First-principles data

Calculations on AlGa3BP5 (R3m) with r2SCANh yield a calculated direct gap Eg,dir of 1.576 eV. With HSE06, we obtain for Rb2SrCaAsP (Pm) (+1.5% uniaxial strain along [100]) a calculated direct gap Eg,dir of 1.948 eV, a hole conductivity effective mass (directional harmonic mean) of 1.145 m₀, an energy difference ΔE with respect to the unstrained lattice of 0.608 meV/atom and a stress along the uniaxial loading direction (positive for tension) of 0.390 GPa.